Computed values

When BaPbSn2O6 (Pm) is calculated with PBE (remark: doubtful: it includes the strain energy of another functional's geometry), the E_f is -1.82 eV atom⁻¹.

When Ba2TiPbO6 (Fm-3m, no. 225) is calculated with SevenNet-l3i5 (machine-learned potential), the longitudinal acoustic velocity (polycrystalline average) is 5.830 km/s, the polycrystalline transverse sound velocity is 3.300 km/s and the θD from the mean sound velocity is 445.6 K.

When Li3TaSe2Te2 (F-43m, no. 216) is calculated with PBEsol (remark: doubtful), the hole effective mass (harmonic mean over directions) is 1.280 m_0.

When Pb5C4Ge (R3m, no. 160) is calculated with r2SCAN+SOC (remark: doubtful: it includes the strain energy of another functional's geometry), the E_f is 1.28 eV atom⁻¹.